formula	symmetry	system	theory	remark	result
monoclinic Ba$_2$Cd$_2$Cu$_2$S$_5$	C2/m, #12	-	GAM	-	direction-averaged hole mass m$_h$ (harmonic mean) 0.676 m_e
NiWO4	P2/c	+1.5% uniaxial strain along [010]	DFT-PBEsol	doubtful	direction-averaged hole mass m$_h$ (harmonic mean) 1.055 m_e
monoclinic C$_6$H$_{14}$Se$_5$	C2, #5	P = 3 GPa	rVV10	doubtful	direction-averaged hole mass m$_h$ (harmonic mean) 0.930 m_e
tetragonal Ba$_2$BrGaO$_3$	P4/nmm, #129	P = 9 GPa	DFT-PBEsol	doubtful	direction-averaged hole mass m$_h$ (harmonic mean) 2.451 m_e
InGaAl5P7	R3m	-	DFT-PBEsol	-	direction-averaged hole mass m$_h$ (harmonic mean) 0.380 m_e; G$_{VRH}$ 43.96 GPa; polycrystalline Young's modulus (Hill) 112.1 GPa; elastic stiffness constant C$_{11}$ 149.9 GPa; elastic stiffness constant C$_{12}$ 53.77 GPa
monoclinic C$_5$H$_8$Cl$_8$V$_2$O$_5$	P2$_1$/c, #14	-	r2SCAN+D3(BJ)	-	direction-averaged hole mass m$_h$ (harmonic mean) 5.302 m_e; G$_{VRH}$ 4.35 GPa; polycrystalline Young's modulus (Hill) 11.44 GPa; Voigt-Reuss-Hill Poisson ratio ν$_{VRH}$ 0.315
rhombohedral F$_6$PbSr	R$\bar{3}$, #148	-	DFT-PBEsol	doubtful	direction-averaged hole mass m$_h$ (harmonic mean) 5.845 m_e
rhombohedral Cd$_3$PbS$_2$Te$_2$	R3m, #160	-	MS0	-	direction-averaged hole mass m$_h$ (harmonic mean) 0.324 m_e
hexagonal Ga$_4$Se$_3$Te	P6$_3$mc, #186	+1% [1$\bar{1}$00] uniaxial strain	DFT (LDA)	-	direction-averaged hole mass m$_h$ (harmonic mean) 0.104 m_e; strain energy 0.652 meV/atom; σ (uniaxial, tension positive) 0.831 GPa
GaB4As3PSb	P1	at 6 GPa	DFT-PBEsol	-	direction-averaged hole mass m$_h$ (harmonic mean) 0.231 m_e
triclinic C$_9$H$_{11}$NO$_3$	P1, #1	-	r2SCAN+rVV10	doubtful	direction-averaged hole mass m$_h$ (harmonic mean) 7.167 m_e
Ge2Bi2S2Te3	R3m	+1.6% biaxial strain in the (0001) plane, other dimensions held	rev-vdW-DF2	-	direction-averaged hole mass m$_h$ (harmonic mean) 0.504 m_e; strain energy 4.022 meV/atom; half-trace of the in-plane stress tensor (compression negative) 1.454 GPa
triclinic C$_7$H$_3$ClN$_2$O$_2$	P$\bar{1}$, #2	P = 6 GPa	r2SCAN+D3(BJ)	doubtful	direction-averaged hole mass m$_h$ (harmonic mean) 3.218 m_e
Pb3Zn3Se5Te	P3m1	-	TASK	-	direction-averaged hole mass m$_h$ (harmonic mean) 0.397 m_e
orthorhombic GeSi$_5$Sn$_2$	Amm2, #38	-	DFT (r2SCAN)	-	direction-averaged hole mass m$_h$ (harmonic mean) 0.146 m_e
orthorhombic KNbO$_3$	-	sheared by +3% between the [001] and [100] axes	DFT (r2SCAN)	doubtful	direction-averaged hole mass m$_h$ (harmonic mean) 1.606 m_e
monoclinic Ba$_3$Bi$_4$Sc$_2$	C2/m, #12	(100)-plane biaxial strain: +0.75%	DFT (r2SCAN)	-	direction-averaged hole mass m$_h$ (harmonic mean) 0.549 m_e; strain energy 0.445 meV/atom; half-trace of the in-plane stress tensor (compression negative) 0.325 GPa
rhombohedral Cd$_5$MgTe$_7$Zn	R3m, #160	-1% [11$\bar{2}$0] uniaxial strain	DFT (r2SCAN)	-	direction-averaged hole mass m$_h$ (harmonic mean) 0.280 m_e; strain energy 0.502 meV/atom; σ (uniaxial, tension positive) -0.423 GPa
orthorhombic Ag$_2$SSeTl$_2$	Ima2, #46	-	DFT (r2SCAN)	-	direction-averaged hole mass m$_h$ (harmonic mean) 0.656 m_e; energy relative to the P4mm ordering 0.250 meV/atom
orthorhombic CdGe$_2$MgO$_4$	Pmm2, #25	-	r2SCAN+D3(BJ)	-	direction-averaged hole mass m$_h$ (harmonic mean) 1.008 m_e; median photon energy of the optical transitions 3.603 eV
trigonal C$_2$SiZr	P3m1, #156	-	DFT (r2SCAN)	-	direction-averaged hole mass m$_h$ (harmonic mean) 0.341 m_e
HfZr2Se6	P-31c	-	rev-vdW-DF2	doubtful: the gap is so narrow that the bands may be inverted	direction-averaged hole mass m$_h$ (harmonic mean) 0.413 m_e
tetragonal AgAsMnTe$_4$Zn	I$\bar{4}$, #82	-	AM05	-	direction-averaged hole mass m$_h$ (harmonic mean) 0.598 m_e; maximum local spin moment 4.128 Bohr magnetons
Zn2HgS2Te	I-4m2	at 3 GPa	DFT-PBEsol	-	direction-averaged hole mass m$_h$ (harmonic mean) 0.159 m_e
BaZrN2	P4/nmm	-	DFT (r2SCAN)	-	direction-averaged hole mass m$_h$ (harmonic mean) 0.541 m_e
chalcopyrite-type CuN$_2$P	-	uniaxial strain ∥ [001]: -2.4%, transverse dimensions constant	WC	doubtful	direction-averaged hole mass m$_h$ (harmonic mean) 2.028 m_e
SrB2PtO6	R-3	-3.6% biaxial strain in the (0001) plane, other dimensions held	DFT (LDA)	-	direction-averaged hole mass m$_h$ (harmonic mean) 1.748 m_e; strain energy 37.37 meV/atom; half-trace of the in-plane stress tensor (compression negative) -16.20 GPa
C12H10Br2ZnN2O4	P-1	-	r2SCAN+D3(BJ)	-	direction-averaged hole mass m$_h$ (harmonic mean) 0.988 m_e
tetragonal Li$_2$MgS$_4$Si	I$\bar{4}$2m, #121	-	r2SCAN-L	-	direction-averaged hole mass m$_h$ (harmonic mean) 1.556 m_e
orthorhombic Br$_3$CF	Pnma, #62	P = 6 GPa	rVV10	doubtful	direction-averaged hole mass m$_h$ (harmonic mean) 1.425 m_e
orthorhombic BaO$_6$PbZr$_2$	Amm2, #38	-	revTPSS	-	direction-averaged hole mass m$_h$ (harmonic mean) 0.803 m_e
orthorhombic Sr3BaSeTe3	Amm2	-2% biaxial strain in the (010) plane	DFT (r2SCAN)	-	direction-averaged hole mass m$_h$ (harmonic mean) 0.436 m_e; strain energy 9.580 meV/atom; half-trace of the in-plane stress tensor (compression negative) -2.115 GPa